DFT results

We ran DFT (r2SCAN) on ScMg2Ag (I4/mmm) and found that its plasma frequency is 4.04 eV, its rms Fermi velocity is 4.89 ×10⁵ m/s, its resistivity times mean free path is 16.0 ×10⁻¹⁶ Ω m², its lowest plasma frequency is 3.41 eV, its highest plasma frequency is 4.32 eV and its resistivity times mean free path along best axis is 13.7 ×10⁻¹⁶ Ω m².

We ran DFT (r2SCAN) on Ni2TiAl (Fm-3m) and found that its plasma frequency is 4.42 eV, its rms Fermi velocity is 3.37 ×10⁵ m/s and its resistivity times mean free path is 8.78 ×10⁻¹⁶ Ω m².

We ran DFT (r2SCAN) on LaMgGa2Al2 (P-3m1) and found that its plasma frequency is 4.63 eV, its rms Fermi velocity is 7.40 ×10⁵ m/s, its resistivity times mean free path is 18.4 ×10⁻¹⁶ Ω m², its lowest plasma frequency is 2.25 eV, its highest plasma frequency is 5.45 eV and its resistivity times mean free path along best axis is 13.7 ×10⁻¹⁶ Ω m².

We ran DFT (r2SCAN) on Ag3As2Se4 (C2/c) and found that its plasma frequency is 2.04 eV, its rms Fermi velocity is 3.61 ×10⁵ m/s, its resistivity times mean free path is 47.9 ×10⁻¹⁶ Ω m², its lowest plasma frequency is 0.62 eV, its highest plasma frequency is 3.15 eV and its resistivity times mean free path along best axis is 21.5 ×10⁻¹⁶ Ω m².

We ran DFT (r2SCAN) on Ta2MnFe5B2 (P4/mbm) and found that its plasma frequency is 2.73 eV, its rms Fermi velocity is 2.32 ×10⁵ m/s, its resistivity times mean free path is 18.1 ×10⁻¹⁶ Ω m², its lowest plasma frequency is 1.96 eV, its highest plasma frequency is 3.83 eV and its resistivity times mean free path along best axis is 11.7 ×10⁻¹⁶ Ω m².

When TmRu4B4 (I4_1/acd) is calculated with DFT (r2SCAN), the plasma frequency is 2.14 eV, the rms Fermi velocity is 1.57 ×10⁵ m/s, the resistivity times mean free path is 18.2 ×10⁻¹⁶ Ω m², the lowest plasma frequency is 1.80 eV, the highest plasma frequency is 2.29 eV and the resistivity times mean free path along best axis is 16.1 ×10⁻¹⁶ Ω m².

We ran DFT (r2SCAN) on Hf3Au2Ga4 (C2/m) and found that its plasma frequency is 3.65 eV, its rms Fermi velocity is 4.69 ×10⁵ m/s, its resistivity times mean free path is 18.6 ×10⁻¹⁶ Ω m², its lowest plasma frequency is 2.89 eV, its highest plasma frequency is 4.70 eV and its resistivity times mean free path along best axis is 12.6 ×10⁻¹⁶ Ω m².

When Sr2In2Sn (C2/m) is calculated with DFT (r2SCAN), the plasma frequency is 2.59 eV, the rms Fermi velocity is 5.63 ×10⁵ m/s, the resistivity times mean free path is 42.0 ×10⁻¹⁶ Ω m², the lowest plasma frequency is 1.19 eV, the highest plasma frequency is 3.68 eV and the resistivity times mean free path along best axis is 21.1 ×10⁻¹⁶ Ω m².